Calculated properties

Within r2SCAN, ZrFeAl4 in Pmma is found to have a Zr-4d N(EF) per eV per Zr atom of 0.82, a Fe-3d N(EF) per eV per Fe atom of 0.57 and an Al-3p N(EF) per eV per Al atom of 0.12.
Mn5VO8 in C2/m was studied in r2SCAN+U, where its 3d orbital population per Mn atom (occupied states) equals 5.1, its barycentre of the filled part of the Mn 3d band referenced to the valence band edge Ev equals -2.78 eV, its 3d orbital population per V atom (occupied states) equals 2.9, its barycentre of the filled part of the V 3d band referenced to the valence band edge Ev equals -4.84 eV, its 2p orbital population per O atom (occupied states) equals 5.1 and its barycentre of the filled part of the O 2p band referenced to the valence band edge Ev equals -3.97 eV.
Cs2AgCrS4 in Fddd was studied in r2SCAN+rVV10, where its mean atoms-in-molecules (AIM) charge on Cs equals 0.83 e, its mean atoms-in-molecules (AIM) charge on Ag equals 0.35 e, its mean atoms-in-molecules (AIM) charge on Cr equals 1.35 e and its mean atoms-in-molecules (AIM) charge on S equals -0.84 e.
CaW2Al4 in I4/mmm, No. 139 was studied in r2SCAN, where its λ at the reflectance dip equals 420 nm and its reflectance at the dip equals 40 %.